First-principles data

## NiIrMo2 (Pmmm, #47)
r2SCAN meta-GGA results
bulk modulus: 293 GPa

## MgIrCuGa (F-43m)
HSE12s results
volume: 14.1 Å³ per atom

## CdHg3S2Te2 (R3m)
HSE06 hybrid DFT results
theoretical band gap: 0.00 eV

## SnPd5 (R32, #155)
DFT (PBEsol) results
lowest optical phonon at the zone centre (negative if imaginary): 75.65 cm⁻¹

## Ga2Cu2SO3 (Cm, #8), lattice fixed to that of Cu2In2SO3
r2SCAN meta-GGA results
remark: without LO-TO splitting
top optical phonon: 647 cm⁻¹

## InPO4 (I-4, #82)
WC results
energy of formation: -1.93 eV per atom

## Cu4LiRh (F-43m, #216)
r2SCAN meta-GGA results
density of states within about 0.2 eV of the Fermi level: 0.358 states/eV per atom
Drude plasma energy (mean over directions): 4.001 eV
resistivity times mean free path, ρλ (mean over directions): 14.66 10⁻¹⁶ Ω m²

## KRbCs2Cl4 (P2/m, #10)
DFT (PBEsol) results
mean electronic relative permittivity: 2.462
long-wavelength refractive index (mean over directions): 1.569

## Al2Ag2SeS3 (C2, #5)
HISS results
theoretical smallest direct gap: 3.523 eV

## Ti2ZrSi6 (C222, #21)
DFT (PBEsol) results
bulk modulus: 148 GPa

## Cd2STe (P-4m2, #115), ε_[100] = +2.4%, uniaxial
r2SCAN meta-GGA results
lattice constant c: 6.062 Å
density: 5.277 g/cm³
mean distance to the nearest neighbour: 2.650 Å
shortest distance from Te to its first shell of neighbours: 2.805 Å
longest distance from Te to its first shell of neighbours: 2.810 Å
mean transverse strain: -0.881 %

## GaPdMg (P-6m2, #187)
r2SCAN meta-GGA results
density of states within about 0.2 eV of the Fermi level: 0.262 states/eV per atom
mean Fermi velocity: 9.564 10⁵ m/s
Drude plasma energy (mean over directions): 6.505 eV
Drude plasma energy (in the basal plane): 7.187 eV
Drude plasma energy (along c): 4.862 eV
resistivity times mean free path, ρλ (mean over directions): 12.21 10⁻¹⁶ Ω m²

## Hf4PtZn (Cmmm)
TM results
density of states within about 0.2 eV of the Fermi level: 0.632 states/eV per atom

## RbCl2F (P4/mmm, #123), ε_[100] = +1%, uniaxial
BEEF-vdW results
theoretical band gap: 2.44 eV

## CaSiTeO6 (P-6c2, #188), ε_[0001] = +1.5%, uniaxial
r2SCAN meta-GGA results
static permittivity: 8.9

## Al3PSb2 (I-4m2, #119), biaxially strained by -1.5% in the (001) plane
DFT (PBEsol) results
energy relative to the unstrained cell: 3.515 meV/atom
mean in-plane stress, positive in tension: -1.464 GPa

## La2CaGeO (P4/mmm, #123)
SevenNet-l3i5 (machine-learned potential) results
energy of formation: -1.52 eV per atom

## ZrGe2S2Se4 (C2, #5)
HSE06 hybrid DFT results
remark: doubtful: the result may owe much to the strain of another method's geometry
theoretical band gap: 0.00 eV

## AuPt (Pm-3m, #221)
HSE06 hybrid DFT results
theoretical band gap: 0.00 eV
lab value: Au0.5Pt0.5 (alloy): band gap = 0 eV (metallic, no gap)

## ZnIr3Sc2 (P-3m1, #164)
HSE06 hybrid DFT results
theoretical band gap: 0.00 eV

## Pd5TlAs (P4/mmm, #123), lattice fixed to that of CdPd5As
r2SCAN meta-GGA results
mean distance to the nearest neighbour: 2.581 Å
mean distance from the Tl site to its 12 nearest neighbours: 2.858 Å

## PdZr2Si2 (P4/mbm, #127)
mBEEF results
volume: 16.7 Å³ per atom

## Zn4MgSe5 (I-4m2, #119), biaxially strained by -3% in the (001) plane
r2SCAN meta-GGA results
volume: 22.8 Å³ per atom

## MoZrSe3Te (P3m1, #156), biaxially strained by -0.5% in the (0001) plane
DFT-LDA results
volume: 22.4 Å³ per atom

## Al3Sc3PNO6 (Cm, #8)
r2SCAN+D3(BJ)-ATM results
highest zone-centre vibration of the computed cell: 725.1 cm⁻¹

## Al3PAs2 (P3m1, #156)
r2SCAN meta-GGA results
volume: 22.1 Å³ per atom

## BaBi2ZrO6 (R-3), at 4.5 GPa
PET-OMat-S (machine-learned potential) results
volume: 16.9 Å³ per atom

## LiMg2NTe (P4/mmm)
DFT (PBEsol) results
lowest optical phonon at the zone centre (negative if imaginary): 141.9 cm⁻¹
mean lattice thermal conductivity at 300 K: 5.952 W/(m K)
lattice thermal conductivity across the c axis at 300 K: 6.822 W/(m K)
lattice thermal conductivity along the c axis at 300 K: 4.213 W/(m K)
mean lattice thermal conductivity at 300 K with a single isotope of each element: 6.212 W/(m K)

## CuCNSe (R3m, #160)
r2SCAN meta-GGA results
volume: 19.5 Å³ per atom

## Tl5Br3I2 (C2/m, #12)
r2SCAN meta-GGA results
mean distance from Tl to its 6 nearest neighbours: 3.440 Å

## Ag3K3As2 (R-3m, #166)
HSE06 hybrid DFT results
theoretical band gap: 1.72 eV

## Cs2GeP2 (Ibam, #72), biaxially strained by -2.4% in the (100) plane
HSE06 hybrid DFT results
theoretical band gap: 1.92 eV